Calculations on a neutral vacancy on the zinc sublattice in Mg3O5Zn2 in C2/m (30 atoms per supercell, pure elements as reference) with r2SCAN (remark: doubtful: it includes the strain energy of another functional's geometry) yield a defect formation enthalpy ΔH_f of 5.3 eV. With PBEsol, we obtain for a neutral sulfur-on-germanium antisite (next to 1 S and 2 Se) in a sheet of Ge2SSe (32 atoms per supercell, pure elements as reference) (remark: doubtful) a defect formation enthalpy ΔH_f of 1.5 eV. With PBE, we obtain for a neutral lanthanum-on-gallium antisite in Al2AsGaLa2 in Imm2 (30 atoms per supercell, pure elements as reference) (remark: doubtful: it includes the strain energy of another functional's geometry) a defect formation enthalpy ΔH_f of 4.1 eV. Calculations on a neutral vacancy on the oxygen sublattice (next to 2 Ir and 1 Ti) in IrO4Ti in Cmmm (24 atoms per supercell, pure elements as reference) with SevenNet-0 (machine-learned potential) yield a defect formation enthalpy ΔH_f of 2.7 eV. With PBEsol, we obtain for a neutral vacancy on the niobium sublattice in lithium niobite (LiNbO2) (32 atoms per supercell, pure elements as reference) (remark: doubtful: it includes the strain energy of another functional's geometry) a defect formation enthalpy ΔH_f of 3.9 eV. Calculations on a neutral vacancy on the arsenic sublattice in As2GeK2 in Ibam (30 atoms per supercell, pure elements as reference) with PBEsol yield a defect formation enthalpy ΔH_f of 1.4 eV. With LDA, we obtain for a neutral fluorine interstitial in Ge4Si3Sn in P3m1 (32 atoms per supercell, pure elements as reference) a defect formation enthalpy ΔH_f of -2.9 eV. Calculations on a neutral vacancy on the tin sublattice in CdRh2Sn in Fm-3m (32 atoms per supercell, pure elements as reference) with PET-OMAD-S (machine-learned potential) yield a defect formation enthalpy ΔH_f of 2.5 eV. With LDA, we obtain for a neutral selenium-on-antimony antisite in AsSb3Se3 in R3m (28 atoms per supercell, pure elements as reference) (remark: doubtful: it includes the strain energy of another functional's geometry) a defect formation enthalpy ΔH_f of 0.4 eV. Calculations on a neutral vacancy on the silver sublattice (site 1 of 4) in Ag4SeTe in Pc (24 atoms per supercell, pure elements as reference) with PBEsol yield a defect formation enthalpy ΔH_f of 0.2 eV. Calculations on a neutral vacancy on the oxygen sublattice (next to 1 Ta) in wolframite indium tantalate in P2/c (24 atoms per supercell, pure elements as reference) with MACE-MPA-0 (machine-learned potential) yield a defect formation enthalpy ΔH_f of 5.1 eV. With PBE, we obtain for a neutral vacancy on the lithium sublattice in lithium oxide in Fm-3m (supercell of 48 atoms, under lithium-rich conditions) a defect formation enthalpy ΔH_f of 3.4 eV. Calculations on a neutral sodium interstitial in AlNa3P2 in C2/c (24 atoms per supercell, pure elements as reference) with PET-OMat-S (machine-learned potential) yield a defect formation enthalpy ΔH_f of 0.6 eV. Calculations on a neutral H interstitial in TiO2-II in Pbcn (24-atom cell, O-rich) with PBE yield a defect formation enthalpy ΔH_f of 0.6 eV. Calculations on a neutral vacancy on the tungsten sublattice in N2TaW in Imm2 (32 atoms per supercell, pure elements as reference) with MACE-MPA-0 (machine-learned potential) yield a defect formation enthalpy ΔH_f of -0.2 eV. With r2SCAN, we obtain for a neutral vacancy on the boron sublattice in AlB2-type tantalum diboride in P6/mmm (supercell of 24 atoms, under tantalum-rich conditions) a defect formation enthalpy ΔH_f of -1.4 eV. Calculations on a neutral aluminum interstitial in AlIn5N6 in P3m1 (36 atoms per supercell, pure elements as reference) with PET-OMat-S (machine-learned potential) yield a defect formation enthalpy ΔH_f of 2.2 eV. With PBE, we obtain for a neutral strontium-on-barium antisite (site 1 of 2) in Ba2O9SrTi3 in Amm2 (30 atoms per supercell, pure elements as reference) (remark: doubtful: it includes the strain energy of another functional's geometry) a defect formation enthalpy ΔH_f of -0.5 eV. With BLYP, we obtain for a neutral Ag vacancy (next to 10 Ag and 2 Li) in LiAg2 in P2/m (24-atom cell, Li-rich) (remark: doubtful: it includes the strain energy of another functional's geometry) a defect formation enthalpy ΔH_f of -0.2 eV. With rev-vdW-DF2, we obtain for a neutral hydrogen interstitial in Cd4S5SeZn2 in P1 (24 atoms per supercell, pure elements as reference) (remark: doubtful: it includes the strain energy of another functional's geometry) a defect formation enthalpy ΔH_f of 1.9 eV. Calculations on a neutral selenium-on-tellurium antisite in Pb4S2SeTe in R3m (32 atoms per supercell, pure elements as reference) with PBE yield a defect formation enthalpy ΔH_f of -0.3 eV. With PBE, we obtain for a neutral lithium interstitial in titanium orthosilicate in I-4 (24 atoms per supercell, pure elements as reference) a defect formation enthalpy ΔH_f of 0.0 eV. Calculations on a neutral vacancy on the tantalum sublattice in CMoNTa in P3m1 (36 atoms per supercell, pure elements as reference) with PBE yield a defect formation enthalpy ΔH_f of 4.0 eV. With PBE, we obtain for a neutral platinum-on-germanium antisite in GePtTi in R3m (in-plane strain: -0.5% biaxial, plane: (111), cell size: 24 atoms, μ_i = μ_i(pure element)) (remark: doubtful: it includes the strain energy of another functional's geometry) a defect formation enthalpy ΔH_f of 2.3 eV.